| Formula | Symmetry | Case | Functional | Remark | Result |
|---|---|---|---|---|---|
| γ-InSe in space group R3m with Sn on 6.25% of its In sites, N(Sn) = 1.1×10²¹ cm⁻³ | - | 3D bulk layered phase, charge-neutral ordered dopants, site bonded to 3 Se and 1 In, upper half of its layer along z, undoped r2SCAN+rVV10 cell, 3m dopant site, no spin-orbit | LAK on r2SCAN+rVV10 geometries | not checked against measurements; another form is close in energy, and other methods may prefer it; its carriers are neither clearly free nor bound | host-core-aligned shift of the valence band maximum (VBM) with doping -0.047 eV; retained spectral weight at the valence band maximum (VBM) 98 %; projection of the VBM state onto Sn 1.4 %; VBM exchange splitting ΔE_ex (minority − majority) 0.011 eV |
| an antiparallel bilayer of CdCl2 on HfSe2 in AbC BaC stacking | - | sites lettered from the bottom, anions in capitals, strained to a common lattice | optB86b-vdW | not checked against measurements; sensitive to the choice of valence shells | stacking energy with respect to AbC AcB 8.05 meV per unit cell; interlayer distance between facing atomic planes 3.109 Å |
| Pca2₁ Hf0.5Zr0.5O2 with Ba on 3.12% and Ta on 6.25% of the cation sites | - | zero external stress, random alloy modelled by one Zr15Hf14Ta2BaO64 SQS | DFT-PBEsol | not checked against measurements | calculated energy gap (counting any defect levels) 3.4 eV |
| ordered Hf0.5Zr0.5O2 | Pc | antimony substitutional on hafnium, polar orthorhombic phase, Hf and Zr in alternate (001) planes, charge 0, spin 1/2, about C1 symmetry, nucleus: Sb with 6 O at 2.02 to 2.33 Å, part of the defect and with the most spin | DFT-HSE06 | this charge is never the stable one; the isotropic part lacks core polarization | isotropic part of the ¹²¹Sb hyperfine tensor 16012 MHz; anisotropic HFCC A_dip(¹²¹Sb) (with A∥ = A_iso + 2A_dip) 85.9 MHz |
| Zn2 adsorbed on single-layer 1T-SnS2 | - | lowest in energy among the heaped or upright isomers | r2SCAN+rVV10 | - | shortest Zn-Zn internuclear distance in the cluster 2.63 Å; distance to the nearest surface S atom 2.33 Å; overall charge state of the cluster from Bader charge analysis 0.90 e; cluster net spin magnetic moment from Hirshfeld analysis 0.0 μB; adhesion energy relative to the free cluster frozen in its supported geometry (positive = bound) 1.53 eV |
| SiH3N(CH3)2* → N(CH3)2* + SiH3* on silicon-terminated C54-TiSi2(111) with 1.7 preadsorbed C6H6/nm² | - | slab area 1.82 × 10⁻¹⁴ cm² per cell | harmonic transition-state theory on rev-vdW-DF2 | this method missed its lab check on clean surfaces' barriers; the barrier may be too high, as the path starts above the reactants' lowest state; may be too fast, as any rise to the separated fragments isn't counted | log₁₀ of the forward rate constant k_f (s⁻¹) at 200 °C 9.0; log₁₀ of the forward rate constant k_f (s⁻¹) at 300 °C 9.6; log₁₀ of the forward rate constant k_f (s⁻¹) at 400 °C 10.1 |
| rutile TiO2 | P42/mnm | Co on Ti's site, charge -1, spin 2, about D2h symmetry, nucleus: O with 2 Ti at 1.90 Å and 1 Co at 2.01 Å, 2.01 Å from the atom with the most spin, mean of 4 alike | DFT-HSE06 | the ground state is unsure | a_iso(¹⁷O) -13.3 MHz; anisotropic part b of the ¹⁷O hyperfine interaction (A∥ = a_iso + 2b) -3.30 MHz; ¹⁷O quadrupolar coupling constant C_Q -1.88 MHz; EFG asymmetry parameter η 0.78; ∫(ρ↑ − ρ↓) dV over the atom's Voronoi cell 0.105 electrons; s-orbital spin population in the atom's PAW sphere 0.007 electrons |
| the reaction Ir(MeCp)(cod)* → Ir(cod)* + (MeCp)* on Ir(211) precovered with 7.7 NH per nm² | - | 1.82 nm² cell, cod: 1,5-cyclooctadiene | harmonic transition-state theory on rev-vdW-DF2 | this method missed its lab check on clean surfaces' barriers; may be too fast, as any rise to the separated fragments isn't counted | log₁₀ of the forward rate constant k_f (s⁻¹) at 200 °C 2.4; log₁₀ of the forward rate constant k_f (s⁻¹) at 300 °C 3.6; log₁₀ of the forward rate constant k_f (s⁻¹) at 400 °C 4.5 |
| a free-standing (001) film of 6 cation layers cut from polar orthorhombic (Pca21) ZrO2 | - | polar axis c, 1×2 cell, with 2 × (OH⁻ added on the positive face and H⁺ added on the negative face), doped with 1 Sn for Zr per 53 Å² cell, dopants in the outermost cation layer at the polarization's negative face | PBEsol on r2SCAN+rVV10 geometries | the same calculation in r2SCAN+rVV10 missed its lab check | segregation energy from the film's middle (negative if favorable) -0.227 eV per Sn |
| gaseous ReF2 | - | name: rhenium difluoride | G0W0@ωB97X-D3(BJ)//ωB97X-D3(BJ) | not checked against measurements | electron binding energy of occupied level 1, numbered downward from the highest with degenerate levels taken together 9.8 eV; electron binding energy of occupied level 2, numbered downward from the highest with degenerate levels taken together 10.9 eV; electron binding energy of occupied level 3, numbered downward from the highest with degenerate levels taken together 11.8 eV; electron binding energy of occupied level 4, numbered downward from the highest with degenerate levels taken together 13.8 eV; electron binding energy of occupied level 5, numbered downward from the highest with degenerate levels taken together 14.2 eV; electron binding energy of occupied level 6, numbered downward from the highest with degenerate levels taken together 14.3 eV |
| single Cl atom adsorbed on Ag(110) | - | - | transition-state theory on PBEsol with r2SCAN+rVV10's prefactor | the same calculation in r2SCAN+rVV10 missed its lab check on barriers; only a scale, as the barrier is under 3 kT | rate constant k_hop(25 °C) per path, second easiest direction 4.3e+10 s⁻¹; rate constant k_hop(100 °C) per path, second easiest direction 5.7e+10 s⁻¹; rate constant k_hop(250 °C) per path, second easiest direction 7.8e+10 s⁻¹; rate constant k_hop(400 °C) per path, second easiest direction 9.2e+10 s⁻¹ |
| alpha-aluminum(III) oxide | - | fluorine substitutional on oxygen paired with a calcium substitutional on aluminum, charge +1, spin 1/2, about C1 symmetry, nucleus: F with 2 Al at 1.83 to 1.99 Å and 1 Ca at 2.10 Å, part of the defect, 5.73 Å from the atom with the most spin | r2SCAN on HSE06 geometries | - | ∫(ρ↑ − ρ↓) dV over the atom's Voronoi cell 0.000 electrons |
| α-cristobalite SiO2(101) with a single-silanol density of 4.9 nm⁻² | - | band of the Si-O stretch of O bonded to Ru and Si (one mode per cell) at the reacting site before the step O-Ru(C5H5)* + H2O + H2O → O-Ru(OH)* + CpH + H2O (earlier: RuCp2 binds at O-H and loses Cp as CpH), computational cell 1.6 nm² in area | rev-vdW-DF2 | not checked against measurements | integrated IR absorption intensity per cell, polarised along the surface normal 230 km/mol |
| insertion SiF4(g) + SiHCl(g) → SiHClFSiF3(g) | - | - | ωB97M-V//ωB97X-D3(BJ) | this method missed its lab check on activation energies | ΔH‡(298 K) relative to separated reactants on the singlet surface 34.8 kJ/mol |
| diamond cubic elemental silicon | - | substitutional sulfur atom paired with a substitutional bismuth atom, charge 0, spin 1/2, about Cs symmetry, nucleus: S with 3 Si at 2.30 to 2.33 Å, part of the defect, 2.33 Å from the atom with the most spin | r2SCAN on HSE06 geometries | probably depends on the cell's size; the isotropic part lacks core polarization | isotropic ³³S hyperfine constant 143 MHz; dipolar part T of the ³³S hyperfine tensor (A∥ = A_iso + 2T) 3.35 MHz |
| the reaction CuCl* + Al* → AlCl* + Cu* on Al/Cu-terminated η2-CuAl(001) (axes b < c < a) | - | - | rev-vdW-DF2 | this method missed its lab check; the saddle is only one stage's, and another may be higher; DFT didn't follow the whole path | activation barrier with respect to the separately adsorbed reactants 0.68 eV |
| amorphous ZrSiO4 | - | one triplet O2 molecule | transition-state theory on r2SCAN+rVV10 | not checked against measurements; a learned potential made the glass; the search can miss sites where the gas takes an electron or reacts; uncertain by an order of magnitude or more; a real film may be far more permeable; in some cells a lower path may be missing | log10 permeability in mol/(m s Pa) at 25 °C (dilute-gas limit, median of 5 cells) -50.1; log10 permeability in mol/(m s Pa) at 200 °C (dilute-gas limit, median of 5 cells) -37.3; log10 permeability in mol/(m s Pa) at 400 °C (dilute-gas limit, median of 5 cells) -30.8; log10 permeability in mol/(m s Pa) at 900 °C (dilute-gas limit, median of 5 cells) -24.1 |
| amorphous In-Ga-Zn oxide (In:Ga:Zn = 1:3:2) | - | Ga atom (with a share of the trapped electrons; neighbours O at 1.81, 1.93 and 1.99 Å; nearest metal Ga at 2.66 Å; 1.48 Å from the defect) at an O vacancy (charge 0; the missing O was bonded to 2 Ga and 1 Zn; nearest metals Ga at 1.5 Å, Ga at 1.5 Å, Zn at 2.0 Å, Ga at 2.9 Å and Zn at 3.5 Å) | HSE06 ΔSCF on r2SCAN geometries | not checked against measurements; a learned potential made the glass | Ga 2p core-level shift (CLS) from the mean Ga binding energy in the pristine film 0.00 eV |
| the reaction MoH2Cp2* → MoH2(Cp)* + (Cp)* on Mo(110) precovered with 1.7 (Cp) per nm² | - | 1.75 nm² cell | RPBE//rev-vdW-DF2 | - | E_TS − E(gas-phase reactant) -1.11 eV |
| Hf(CH2)(CH3)Cp2 adsorbed on Hf/N-terminated HfN(100) | - | - | r2SCAN+rVV10//rev-vdW-DF2 | the same calculation in rev-vdW-DF2 missed its lab check | energy of formation from Hf(s), CH4(g) and H2(g) 10.73 eV |
| aluminium antimonide | F-43m | Sb_Al at the Sb core of the 90° Shockley partial dislocation, Burgers vector 1/6⟨112⟩, line along ⟨110⟩, glide plane (111), core structure: glide set, with the double-period reconstruction, one defect per 17.5 Å of line | DFT-r2SCAN | this method missed its lab check in Si; includes the potential of a charged line, which depends on the cell | segregation energy to the dislocation with E_F at VBM + 0.31 eV, sign chosen so that positive means attraction 0.57 eV; segregation energy to the dislocation with E_F at VBM + 0.77 eV, sign chosen so that positive means attraction 1.58 eV |
| HCOOH(ads) → CHOH(ads) + O(ads) on the Pt(111) surface | - | - | r2SCAN+rVV10//rev-vdW-DF2 | the same calculation in rev-vdW-DF2 missed its lab check | intrinsic activation energy of the surface step, from the adsorbed reactant 1.43 eV; E_TS − E(gas-phase reactant) 0.61 eV |
| the reaction H2* → 2 H* on Ru(0001) precovered with 1.9 hfac per nm² | - | 1.59 nm² cell, hfac: hexafluoroacetylacetonate | rev-vdW-DF2 | this method missed its lab check on clean surfaces' barriers | intrinsic activation energy of the surface step, from the adsorbed reactant 0.09 eV; reverse activation energy relative to the separately adsorbed products 0.91 eV; E_TS − E(gas-phase reactant) -0.49 eV |
| ferroelectric orthorhombic Hf0.5Zr0.5O2 (space group Pca21) with 3.12% of the anion sites occupied by N and 3.12% by F | - | at zero stress, one Hf16Zr16O60N2F2 SQS realization, spatially uniform switching, roles of polar and spacer layers exchanged | HSE06 on r2SCAN+rVV10 geometries | not checked against measurements | ΔE_sw (switching barrier) 75.9 meV per formula unit |